- AlP [#205]: MACE-MPA-0 (machine-learned potential) G_Hill 40.90 GPa, isotropic Young's modulus in the Voigt–Reuss–Hill (VRH) scheme 105.4 GPa, second-order elastic constant C11 137.5 GPa, second-order elastic constant C12 55.95 GPa, second-order elastic constant C44 41.00 GPa
- Ge2SbAlTe5 [P3m1], at 1.5 GPa: rVV10 average volume per atom 29 A^3/atom
- Nb [#229], -0.75% biaxial strain in the (001) plane: r²SCAN+SOC density of electronic states g(E) within roughly 0.2 eV on either side of the Fermi level 1.442 states/eV per atom, average Fermi velocity 5.853 10⁵ m/s, energy relative to the unstrained structure 1.443 meV/atom, ⟨σ_∥⟩ (tension positive) -1.749 GPa
- WReS4 [#187], on the lattice of WReSe4: rev-vdW-DF2 average nearest-neighbor distance ⟨d_NN⟩ 2.425 Å, ⟨d⟩ from the S site to its 3 NNs 2.425 Å